DFT results

With rev-vdW-DF2//r2SCAN+rVV10, we obtain for the reaction EtOH → OEt* + H* (by O-H scission, opening one of the surface's Si-N bonds; EtOH = ethanol) on OH- and NH-terminated β-Si₃N₄(0001) (6.0 OH/nm², 6.0 NH/nm²) (1.50 nm² cell) (remark: not checked against measurements; the slab has a lower form) a reaction energy to the adsorbed products, relative to the separated reactants of 0.47 eV. With r2SCAN+rVV10//rev-vdW-DF2, we obtain for the reaction Me-amd* + NH3* → HMe-amd* + NH2* on Cu(111) (HMe-amd: N,N'-dimethylacetamidine, Me-amd: N,N'-dimethylacetamidinate) (remark: the same calculation in rev-vdW-DF2 missed its lab check) an activation barrier from reactants adsorbed at infinite separation of 0.76 eV.